r²SCAN+SOC predicts that Li2AuBi in #216 (structure optimized with r2SCAN) (remark: the lattice has imaginary phonons at 295 K in one or more functionals) has an areal ballistic conductance for transport normal to the (001) plane of 0.109 ×10¹⁵ S/m², an areal ballistic conductance for transport normal to the (110) plane of 0.110 ×10¹⁵ S/m² and an areal ballistic conductance for transport normal to the (111) plane of 0.113 ×10¹⁵ S/m².
r2SCAN meta-GGA predicts that an ordered alloy with beryllium at a site fraction x = 1/16 on the silicon sublattice of elemental silicon in #227 (electrically neutral F-43m cell of Si15Be, tensile test along [111], fully relaxed apart from the imposed strain) has a volume change at 15% tensile strain of 9.0 %, a volume change at 17.5% tensile strain of 11.0 %, a volume change at 20% tensile strain of 13.1 %, a volume change at 22.5% tensile strain of 15.0 % and a volume change at 25% tensile strain of 17.2 %.
r²SCAN+rVV10 predicts that the band of the Si-H stretch of SiH bonded to three N (9 modes per cell) on β-Si3N4(0001) with 6.0 Si-H and 6.0 NH per nm² (supercell cross-section 1.5 nm²) has a d_avg of the bonds involved in the stretching mode of 1.479 Å and a longitudinal interatomic force constant (Cartesian IFC) of the bond of 16.2 eV/Å².
r²SCAN-D4//ωB97X-D3(BJ) gives the IrBr⁻ + O dissociation channel of electron attachment to an isolated IrOBr molecule (remark: not checked against measurements; a ground state's spin is unsure) a thermochemical onset at 0 K of 3.44 eV.
LAK gives a stack of monoclinic HfO2(010) between W(110) electrodes (at interface 2) (remark: one small model of the interface; the same calculation in HSE06 failed its lab check on electron barriers) a hole Schottky barrier height at the metal/oxide interface of 3.21 eV.
r2SCAN meta-GGA predicts that an O atom (bonded to 2 In, 1 Ga and 1 Zn; 3.58 Å from the defect) at an O vacancy holding one H (charge +1; as H on metal; the missing O was bonded to 1 In and 2 Ga; nearest metals Ga at 1.7 Å, Ga at 1.9 Å, In at 2.2 Å, Ga at 3.4 Å and In at 3.4 Å) in amorphous InGaZnO_x (In/Ga/Zn molar ratio 1/4/1) (remark: such values missed their lab check; a learned potential made the glass) has a ¹⁷O quadrupolar coupling constant C_Q of -3.61 MHz and an EFG asymmetry parameter η of 0.70.
CCSD(T)//PBE0-D3(BJ) gives the gas-phase reaction AsH2(OiPr) → AsH2 + OiPr (remark: not checked against measurements) a bond dissociation energy at 298 K (as an enthalpy) of 283.6 kJ/mol.
r²SCAN+rVV10 predicts that the reaction Mo(CO)6 → Mo(CO)5* + CO* (with further changes of bonds) on bare C54-phase TiSi2(001) (simulation cell cross-section 1.57 nm²) (remark: this method missed its lab check on barriers; includes a rearrangement of the surface; other bonds change too; the adsorbed molecule has a nearly broken bond; the slab has a lower form) has a barrier height measured from the adsorbed state of 0.47 eV.
DFT (PBEsol) gives zinc blende GaN in which O replaces 12.5% of the anions and 4.17% of the cation sites are vacant for charge compensation (Ga46N42O6 supercell, zero stress) (remark: the same calculation in HSE06 missed its lab check) a calculated bandgap (counting any defect levels) of 1.07 eV.
r2SCAN meta-GGA gives the (H_i + O_i) complex in m-zirconium oxide (charge state +1, 3-fold coordinated O site, C1 symmetry) a d(H–O) at the defect of 0.974 Å, a H···O distance from the defect H atom to the nearest acceptor it points toward of 1.914 Å, an O-O bond distance at the defect site of 1.484 Å and a total spin moment m_spin of 0 μ_B.
RPBE//r²SCAN+rVV10 gives the reaction H2(g) + CH3* → H* + CH4(g) (exchange with a surface group; the molecule's H atom bonds to the surface group's C atom, and the rest of the molecule stays on the surface) at a surface Ga atom on otherwise clean GaAs(001)-c(4×4)α (a neighbouring As bears H, the dimer is the middle one of its block, 1.28 nm² cell) (remark: not checked against measurements) an adsorption energy before reaction (negative if bound) of -0.01 eV, a ΔE_rxn from the separated reactants to the separated products of -0.41 eV, a reaction energy from separated reactants to adsorbed products, before desorption of -0.33 eV and an E_des (product) of -0.08 eV.
rev-vdW-DF2 gives Ti(HI)NI3 adsorbed on N/Ti-terminated TiN(100) an adsorbate net charge from Bader charge analysis of -1.13 e, a Δφ on adsorption at 1.07 nm² per adsorbate of 1.15 eV and a highest harmonic wavenumber of the adsorbate of 2164 cm⁻¹.